Calculated properties

SrAuZn2Sn (Imm2) by DFT-r2SCAN → Sr-4d N(EF) per eV per Sr atom 0.62, Au-5d N(EF) per eV per Au atom 0.077, Zn-3d N(EF) per eV per Zn atom 0.009, Sn-5s N(EF) per eV per Sn atom 0.041, Sn-5p N(EF) per eV per Sn atom 0.53
Pt5InAs (P4/mmm) by DFT-r2SCAN → plasma energy 3.00 eV, rms electron group velocity at EF 6.63 ×10⁵ m/s, ρλ 41.2 ×10⁻¹⁶ Ω m², min. plasma freq. 2.81 eV, ωp,max 3.36 eV, best-axis ρλ 31.8 ×10⁻¹⁶ Ω m²
HfPdAs (I4/mmm) by DFT-r2SCAN → real permittivity ε′ at 633 nm 6.8, ε2 at 633 nm 17
Ti2VIr (Ama2) by DFT-r2SCAN → density 9.45 g cm⁻³